Computed values

Compound; Symmetry; Functional; Shear modulus [GPa]; Young's modulus [GPa]
hexagonal delafossite CuYO₂; -; r2SCAN meta-GGA; 36; 99
Bi₃PbMg₂Rb₃; P2/c, monoclinic; r2SCAN+rVV10; 8; 21.2